When Ce$_{\mathrm{La}}$ in tetragonal Ru$_{4}$LaB$_{4}$ [No. 86] (1 in 4) is calculated with r2SCAN meta-GGA, the density of states within about 0.4 eV of the Fermi level is 0.534 states/eV per atom.
We ran TM on tetragonal Co$_{7}$Rh$_{2}$NbTa$_{2}$ [No. 99] and found that its density of states within about 0.4 eV of the Fermi level is 0.852 states/eV per atom.
We ran HSE06 hybrid DFT on Co$_{\mathrm{Ti}}$ in rhombohedral GaTiF$_{6}$ [No. 148] (1 in 4) and found that its density of states within about 0.4 eV of the Fermi level is 0.131 states/eV per atom, its spin polarisation near the Fermi level is 100 %, its net spin moment of the cell is 5 μB and its largest spin moment on one atom is 2.756 μB.
We ran HSE06 hybrid DFT on S substituting for Te (site 1 of 6) in TiMo3Se2Te6 [P3m1] (1 in 18) and found that its density of states within about 0.4 eV of the Fermi level is 0.136 states/eV per atom.